{"compound": "LiAgIn2S4", "space_group": "I-4", "method": "MACE-MPA-0+D3(BJ) (machine-learned potential)", "energy of formation [eV/atom]": -0.8}
{"compound": "MgHf3N", "space_group": "Pm-3m", "method": "HSE06 hybrid DFT", "remark": "doubtful: it includes the strain energy of another functional's geometry", "energy of formation [eV/atom]": -0.7}
{"compound": "Mg2GeO4", "space_group": "Fd-3m", "method": "HSE06 hybrid DFT", "energy of formation [eV/atom]": -2.5}
{"compound": "RbK2Ag3Sb2", "space_group": "R-3m", "method": "PET-MAD-S 1.6 (machine-learned potential)", "energy of formation [eV/atom]": -0.4}